DFT results

## vacuum-separated ZrO2 (101) slab containing 6 cation planes and constructed from the tetragonal structure (space group P42/nmc), indexed with a = 3.6 Å, b = 3.6 Å, c = 5.2 Å, clean slab, 1 Zr replaced by Ca in the middle layers, with 1 O vacancy, per 45 Å² cell
r2SCAN on r2SCAN+rVV10 geometries results
remark: not checked against measurements; the doped film is only metastable; includes a rearrangement of a face
doping energy per Ca atom, rock-salt CaO source and m-ZrO2 sink: 0.091 eV per Ca
magnitude of the dopant-induced change in the vacuum potential step across the slab: 0.28 eV

## unsupported 6-cation-layer Hf0.5Zr0.5O2 (001) slab cleaved from the monoclinic P21/c phase, 2×1 cell with Hf and Zr in alternating planes, unpassivated surfaces, 1 Ca replacing Hf and 1 O vacancy per 53-Å² cell, dopants in the outer cation layer at the side with the lower vacuum level before doping
r2SCAN on r2SCAN+rVV10 geometries results
remark: not checked against measurements
doping energy per Ca atom, rock-salt CaO source and m-HfO2 sink: -0.826 eV per Ca
change in vacuum level difference upon doping (initially higher-E_vac face minus initially lower-E_vac face): 0.96 eV

## a free-standing (001) film of 6 cation layers cut from monoclinic (P21/c) HfO2, 2×1 cell, bare, doped with 1 Ca for Hf and 1 O vacancy per 53 Å² cell, dopants in the second cation layer
LDA on r2SCAN+rVV10 geometries results
remark: not checked against measurements; includes a lasting rearrangement of the host; includes a move of the O vacancy to the surface
doping energy per Ca atom, rock-salt CaO source and m-HfO2 sink: 0.733 eV per Ca
change in vacuum-level discontinuity on dopant incorporation (surface near the dopants minus remote surface): -0.25 eV